First-principles data

Calculations on the (Vac_Si–Vac_N) defect complex in β-Si3N4 (#176) (on the N site with 3 Si neighbours at a mean 1.73 Å, net spin 2 μB at charge +1 and 1 μB at charge 0) with r²SCAN + one-dimensional multiphonon theory with HSE06 coupling (remark: such values missed their lab check badly, and real capture can be far faster) yield a direct MPE hole capture cross section at 300 K (initial charge 0) of 1e-14 cm².
Calculations on a substitutional technetium impurity at the gallium site in gallium mononitride (GaN) (total spin moment of 2 μB in the +2 charge state and 1 μB in the +1 charge state) with HISS + one-dimensional multiphonon theory with HSE06 coupling (remark: from an extrapolated curve; other routes probably dominate; depends on where the coupling is taken; such values missed their lab check badly, and real capture can be far faster) yield an electron capture cross-section σ_n at 300 K via direct multiphonon emission, defect charge q = +2 before capture of 5.8e-24 cm².
With DD-r²SCAN + one-dimensional multiphonon theory with HSE06 coupling, we obtain for Cd_Al in alpha-Al2O3 (#167) (net spin 2 μB at charge +1 and 1 μB at charge 0) (remark: such values missed their lab check badly, and real capture can be far faster) a direct MPE hole capture cross section at 300 K (initial charge 0) of 4.5e-16 cm².
With r²SCAN + one-dimensional multiphonon theory with HSE06 coupling, we obtain for S_O in InGaZnO4 (#10) (with its cations ordered, on the O site with 2 Ga + 2 Zn neighbours at a mean 2.03 Å, net spin 1 μB at charge +1 and 0 μB at charge 0, in a metastable form at charge 0) (remark: one charge is never the lowest (negative U); from an extrapolated curve; such values missed their lab check badly, and real capture can be far faster) a direct MPE hole capture cross section at 300 K (initial charge 0) of 7e-16 cm².
With HISS + one-dimensional multiphonon theory with HSE06 coupling, we obtain for Cu_Hf in monoclinic HfO2 (net spin 1 μB at charge 0 and 2 μB at charge -1, in a metastable form at charge -1) (remark: the same atoms are lower as another defect; the host also self-traps holes; near or past the s-wave limit, so it only shows fast capture; such values missed their lab check badly, and real capture can be far faster) a direct MPE hole capture cross section at 300 K (initial charge -1) of 1.2e-14 cm².
With DD-r²SCAN + one-dimensional multiphonon theory with HSE06 coupling, we obtain for Hg_Zr in monoclinic ZrO2 (#14) (net spin 1 μB at charge -1 and 0 μB at charge -2) (remark: one charge is never the lowest (negative U); the carrier changes its orbital on the way; the host also self-traps holes; from an extrapolated curve; other routes probably dominate; near or past the s-wave limit, so it only shows fast capture; depends on where the coupling is taken; such values missed their lab check badly, and real capture can be far faster) a direct MPE hole capture cross section at 300 K (initial charge -2) of 1.3e-15 cm².
With HISS + one-dimensional multiphonon theory with HSE06 coupling, we obtain for Fe_i in 4H-SiC (#186) (net spin 3 μB at charge +1 and 2 μB at charge 0, in a metastable form at charge 0) (remark: other routes probably dominate; depends on where the coupling is taken; such values missed their lab check badly, and real capture can be far faster) an electron capture cross-section σ_n at 300 K via direct multiphonon emission, defect charge q = +1 before capture of 1.1e-18 cm².
Calculations on Vac_Ga in GaAs (net spin 1 μB at charge -2 and 0 μB at charge -3) with DD-r²SCAN + one-dimensional multiphonon theory with HSE06 coupling (remark: such values missed their lab check badly, and real capture can be far faster) yield an electron capture cross-section σ_n at 300 K via direct multiphonon emission, defect charge q = -2 before capture of 3e-19 cm².